Calculated properties

r2SCAN-D4//ωB97X-D3(BJ) predicts that the Co(CF3)(CO)2 + CO dissociation channel of the isolated Co(CF3)(CO)3 molecule (remark: not checked against measurements; a ground state's spin is unsure) has a bond strength (BDE, 0 K) of 1.64 eV.
r2SCAN-D4//ωB97X-D3(BJ) gives the gas-phase dissociation Sn(hmds)(OH) → Sn(OH) + hmds (hmds: bis(trimethylsilyl)amido) (remark: not checked against measurements) a bond strength (BDE, 0 K) of 3.33 eV.
r2SCAN-D4//ωB97X-D3(BJ) gives the gas-phase dissociation Ru(CO)(tBu-dad) → Ru(tBu-dad) + CO (tBu-dad: 1,4-di-tert-butyl-1,4-diazabutadiene) (remark: not checked against measurements; a ground state's spin is unsure) a bond strength (BDE, 0 K) of 2.71 eV.
B2GP-PLYP-D3(BJ)//ωB97X-D3(BJ) predicts that the gas-phase dissociation Cr(C6H6)(CO)3 → Cr(C6H6)(CO)2 + CO (remark: not checked against measurements; the double hybrid and the other functionals disagree; a ground state's spin is unsure; spin-contaminated) has a bond strength (BDE, 0 K) of 3.61 eV.
ωB97M-V//ωB97X-D3(BJ) predicts that the gas-phase dissociation Zr(SiH3)(NMe2)3 → Zr(NMe2)3 + SiH3 (remark: not checked against measurements) has a bond strength (BDE, 0 K) of 2.93 eV.
CCSD(T)//ωB97X-D3(BJ) predicts that the gas-phase dissociation ZnHPh → ZnPh + H (remark: not checked against measurements) has a bond strength (BDE, 0 K) of 3.40 eV.
CCSD(T)//ωB97X-D3(BJ) gives the gas-phase dissociation SnMe3(NHMe) → SnMe3 + NHMe (remark: not checked against measurements) a bond strength (BDE, 0 K) of 3.05 eV.
ωB97M-V//ωB97X-D3(BJ) gives the gas-phase dissociation W(CO)4(NMe3) → W(CO)3(NMe3) + CO (remark: not checked against measurements) a bond strength (BDE, 0 K) of 1.70 eV.